2×1-reconstructed silicon (100) surface with each dimer capped by one NH2 and one H, every NH2 at the same end along the row, reaction NH2* + aniline → NHPh* + NH3 (surface group's replacement), simulation box cross-sectional area: 1.18 nm2 by HSE06-D3(BJ)//r2SCAN+rVV10 (remark: not checked against measurements) => initial-state adsorption energy ΔE_ads (negative if energetically favourable) -0.69 eV, E(separated products) − E(separated reactants) -0.28 eV, E(separated products) − E(separated reactants) at the best site found -0.40 eV, energy of the adsorbed products relative to the separated reactants, prior to desorption -0.65 eV, energy required to desorb the gaseous product 0.36 eV
Ge(001)-(2×1)-H surface, reaction BCl3(g) + H* → BCl2* + HCl(g) (exchange with a surface group; the two bonds swap partners) at a surface Ge atom, slab model with a 2.56 nm² lateral cell by RPBE//r2SCAN+rVV10 (remark: not checked against measurements) => binding energy before reaction (negative if bound) 0.48 eV, energy of reaction between isolated reactants and isolated products 0.75 eV, ΔE_rxn from the separated reactants to the adsorbed products, prior to desorption 0.90 eV, ΔE_des of the gaseous product -0.15 eV
bare α-quartz SiO2(0001), closed by siloxane bridges, reaction Hf(NEtMe)4 → Hf(NEtMe)3* + NEtMe* (dissociative adsorption), slab model with a 1.44 nm² lateral cell by rev-vdW-DF2//r2SCAN+rVV10 (remark: not checked against measurements) => binding energy before reaction (negative if bound) -0.67 eV, reaction energy at the most stable site found, from separated reactants to product 2.21 eV
clean Si(001)-2×1, reaction AsH2C(CH3)3(g) → AsHC(CH3)3* + H* (dissociative adsorption) at the two atoms of one dimer (bare Ge and bare Ge), 2.36 nm² cell by rev-vdW-DF2//r2SCAN+rVV10 (remark: not checked against measurements) => binding energy before reaction (negative if bound) -1.22 eV, energy of the product relative to the separated reactants -1.64 eV
hydroxylated MgO(111) with 13.1 μ-OH per nm², reaction O-H* + Hf(NMe2)4 → O-Hf(NMe2)3* + HNMe2 (first ligand exchange), slab model with a 0.91 nm² lateral cell by RPBE//r2SCAN+rVV10 (remark: not checked against measurements) => binding energy before reaction (negative if bound) 1.48 eV, energy of reaction between isolated reactants and isolated products -0.05 eV, energy of the separated products relative to the separated reactants, at the best site found -0.12 eV, ΔE_rxn from the separated reactants to the adsorbed products, prior to desorption 0.98 eV
4H-SiC(0001), with one H on each top Si atom, reaction Si-H* + Si2Cl6 → Si-Si(SiCl3)Cl2* + HCl (ligand exchange on a hydrogen-ended surface; SiCl3 = trichlorosilyl), simulation box cross-sectional area: 0.98 nm2 by r2SCAN+rVV10 (remark: not checked against measurements; on the hexagonally stacked one of this polytype's two terraces) => initial-state adsorption energy ΔE_ads (negative if energetically favourable) -0.38 eV, E(separated products) − E(separated reactants) 1.20 eV, energy of the adsorbed products relative to the separated reactants, prior to desorption 0.99 eV, energy required to desorb the gaseous product 0.20 eV
α-AlF3(01-12) at its sixfold site, ligand transfer F* + TiCl4 → Cl* + TiFCl3, which hands Cl to a top Al atom (originally bonded to 6 F), 1.92 nm² cell by HSE06-D3(BJ)//r2SCAN+rVV10 (remark: not checked against measurements) => initial-state adsorption energy E_ads (negative values indicate binding) -1.49 eV, E_rxn, isolated reactants to isolated products 0.11 eV, ΔE_rxn (separated reactants → adsorbed products, before desorption) -1.01 eV, energy change on desorption of the gaseous product 1.12 eV
fluorinated monoclinic ZrO2(-111), with 18.0 F per nm², ligand transfer F* + Hhfac → hfac* + HF, which hands hfac to a top Zr atom (originally bonded to 5 F and 3 O), 1.33 nm² cell by r2SCAN+rVV10 (remark: not checked against measurements; the starting site has a lower form; the surface is metastable, as it has a lower form) => initial-state adsorption energy E_ads (negative values indicate binding) -0.76 eV, E_rxn, isolated reactants to isolated products -0.13 eV, ΔE_rxn (separated reactants → adsorbed products, before desorption) 0.36 eV
amorphous Si2N2O with 1.7 NH2, 3.4 OH and 3.4 NH per nm², etch step (*NH)2(*O)SiF + H2O(g) → (*NH)(*O)SiF(OH) + *NH2 (H2O breaking the Si-N back bond), at the Si that starts bonded to F at 1.59, O at 1.64, N at 1.69 and N at 1.71 Å, whose 1.71 Å bond breaks, 1.18 nm² cell by HSE06-D3(BJ)//r2SCAN+rVV10 (remark: not checked against measurements; one patch of a glass that a learned potential made; one site of one small amorphous model; the surface is metastable, as it has a lower form) => binding energy of the reactant to the surface (negative if bound) -0.54 eV
AlN(0001), with three F for every four top Al atoms, etch step *AlF + HF(g) → *AlF-F + H (on 1 N) (HF splitting its H-F bond), at a site with one N that starts bonded to Al at 1.91, Al at 1.91, Al at 1.91 and Al at 1.91 Å, 1.00 nm² cell by HSE06-D3(BJ)//r2SCAN+rVV10 (remark: not checked against measurements; the polar slab has an unscreened field) => binding energy of the reactant to the surface (negative if bound) -1.39 eV, E(product) − E(separated reactants) -0.91 eV
a-Si3N4 slab carrying 4.3 F and 4.3 NH per nm² of surface, etch step (*N)2SiF2 + CF4(g) → (*N)SiF3 + *N(CF3) (CF4 breaking the Si-N back bond; once the site has reacted with 1 HF), central Si with r(Si–F) = 1.58, 1.58 Å and r(Si–N) = 1.72, 1.74 Å before reaction, scissile bond 1.72 Å, A_cell = 1.16 nm² by RPBE//r2SCAN+rVV10 (remark: not checked against measurements; one patch of a glass that a learned potential made; one site of one small amorphous model; the surface is metastable, as it has a lower form) => binding energy of the reactant to the surface (negative if bound) 0.15 eV
HfF4(100) with a single HfF4 unit added, ligand transfer F* + BCl3 → Cl* + BFCl2, which hands Cl to the added Hf atom (originally bonded to 6 F), periodic surface cell, 1.52 nm² in area by RPBE//r2SCAN+rVV10 (remark: not checked against measurements) => initial-state adsorption energy E_ads (negative values indicate binding) 0.72 eV, E_rxn, isolated reactants to isolated products -0.18 eV, ΔE_rxn (separated reactants → adsorbed products, before desorption) 0.12 eV, energy change on desorption of the gaseous product -0.30 eV
fluorine-passivated α-Al2O3(0001) with 15.3 fluorine atoms per nm², ligand transfer F* + SiHCl(CH3)2 → Cl* + SiHF(CH3)2, which hands Cl to a top Al atom (originally bonded to 3 O and 3 F), periodic surface cell, 1.37 nm² in area by ωB97M-V//r2SCAN+rVV10 (remark: not checked against measurements) => initial-state adsorption energy E_ads (negative values indicate binding) -0.31 eV, reaction energy ΔE = E(separated products) − E(separated reactants), lowest-energy surface structure found 0.69 eV
bare bixbyite In2O3(111) surface, ligand transfer O* + SF4 → O-SF3* + F*, which hands F to a top In atom (originally bonded to 5 O), periodic surface cell, 1.78 nm² in area by HSE06-D3(BJ)//r2SCAN+rVV10 (remark: not checked against measurements) => initial-state adsorption energy E_ads (negative values indicate binding) -0.83 eV
clean silicon (001) 2×1 surface with one tin atom just beneath the site, reaction Si2H6(g) → Si2H5* + H* (dissociative adsorption) at the two atoms of one dimer (bare Si and bare Si), slab model with a 2.36 nm² lateral cell by r2SCAN+rVV10 (remark: not checked against measurements) => binding energy before reaction (negative if bound) -0.61 eV, energy of the product relative to the separated reactants -2.44 eV
(0001) face of ruthenium with 0.25 monolayer of atomic oxygen in a (2×2) superstructure on threefold hcp sites, reaction SiH3(NiPr2) → SiH3* + NiPr2* (dissociative adsorption), slab model with a 1.01 nm² lateral cell by RPBE//r2SCAN+rVV10 (remark: not checked against measurements) => binding energy before reaction (negative if bound) -0.14 eV
bare WC(0001), ending in W, etch step HF(g) → F (on 1 W) + H (on 3 W) (HF breaking its H-F bond), 0.88 nm² cell by RPBE//r2SCAN+rVV10 (remark: not checked against measurements) => initial-state adsorption energy E_ads (negative values indicate binding) -0.05 eV, E(product) − E(separated reactants) -1.46 eV
otherwise clean (2×4)-reconstructed (001) surface of InP with mixed dimers, reaction H2(g) + CH3* → H* + CH4(g) (exchange with a surface group; the molecule's H atom bonds to the surface group's C atom, and the rest of the molecule stays on the surface) at a surface In atom, next to an H-covered P atom, in-plane cell area 2.77 nm² by ωB97M-V//r2SCAN+rVV10 (remark: not checked against measurements) => binding energy before reaction (negative if bound) -0.07 eV, energy of reaction between isolated reactants and isolated products -0.49 eV, ΔE_rxn from the separated reactants to the adsorbed products, prior to desorption -0.63 eV, ΔE_des of the gaseous product 0.14 eV
clean a-HfO2, etch step *HfBr2 + HBr(g) → *HfBr2-Br + H (on 1 O) (HBr splitting its H-Br bond; once the site has reacted with 2 HBr), periodic surface cell, 1.19 nm² in area by ωB97M-V//r2SCAN+rVV10 (remark: not checked against measurements; one patch of a glass that a learned potential made) => initial-state adsorption energy E_ads (negative values indicate binding) -0.48 eV
β phase of the clean GaAs(001)-c(4×4) surface, reaction PH2C(CH3)3(g) → PHC(CH3)3* + H* (dissociative adsorption) at the two atoms of one dimer (bare As and bare As), site: central dimer of a block, cell area: 1.28 nm² by rev-vdW-DF2//r2SCAN+rVV10 (remark: not checked against measurements) => binding energy before reaction (negative if bound) -0.46 eV, reaction energy at the most stable site found, from separated reactants to product -0.33 eV
otherwise clean GaN(10-10), reaction NH3(g) + CH3* → NH2* + CH4(g) (exchange with a surface group; the molecule's H atom bonds to the surface group's C atom, and the rest of the molecule stays on the surface) at a surface Al atom next to N, a neighbouring N bears H, 1.32 nm² cell by r2SCAN+rVV10 (remark: not checked against measurements) => binding energy before reaction (negative if bound) -1.73 eV, energy of reaction between isolated reactants and isolated products -0.91 eV, ΔE_rxn from the separated reactants to the adsorbed products, prior to desorption -1.18 eV, ΔE_des of the gaseous product 0.26 eV
bare NiSi(010), in the setting Pnma, whose b is the shortest axis, etch step HCl(g) → Cl (on 2 Ni) + H (on 1 Si) (HCl breaking its H-Cl bond), 1.13 nm² cell by r2SCAN+rVV10 (remark: not checked against measurements; the surface is metastable, as it has a lower form) => initial-state adsorption energy E_ads (negative values indicate binding) -0.41 eV, E(product) − E(separated reactants) -1.58 eV
fluorine-passivated β-Ga2O3(010) with 11.6 fluorine atoms per nm², ligand transfer F* + Al(CH3)3 → CH3* + AlF(CH3)2, which hands CH3 to a top Ga atom (originally bonded to 3 F and 2 O), periodic surface cell, 1.37 nm² in area by HSE06-D3(BJ)//r2SCAN+rVV10 (remark: not checked against measurements; a ligand has nearly transferred in the adsorbed state; the surface is metastable, as it has a lower form) => initial-state adsorption energy E_ads (negative values indicate binding) -2.41 eV
Si0.75Ge0.25(001)-2×1 with co-adsorbed H on surrounding sites, reaction SiHCl3(g) → SiHCl2* + Cl* (dissociative adsorption) at the two atoms of one dimer (bare Si and bare Si), slab model with a 2.41 nm² lateral cell by HSE06-D3(BJ)//r2SCAN+rVV10 with a ωB97M-V cluster correction (remark: not checked against measurements; one random arrangement of the alloy) => binding energy before reaction (negative if bound) -0.49 eV, energy of the product relative to the separated reactants -2.58 eV